Computed values

According to r2SCAN with HSE06 band edges, a Fe-for-Mg substitution in trigonal Cd1 Mg2 O3 [#164] (growth conditions giving the lowest defect formation energy) has an E_f(q = +3, E_F = E_VBM) of -4.17 eV and an E_f(q = 0, E_F = E_VBM) of 0.68 eV.